DFT results

formula & space group & method & remark & result \\
\hline
SnHfO$_{4}$ & No. 65 & PBE & doubtful; without LO-TO splitting & highest phonon wavenumber at q = 0 (without LO–TO splitting) 738 cm^-1 \\
cubic perovskite CaVO$_{3}$ & - & r2SCAN & - & DOS within ~0.2 eV of E$_{F}$ 0.285 states/eV per atom; spin polarization ratio near the Fermi energy 81.81 % \\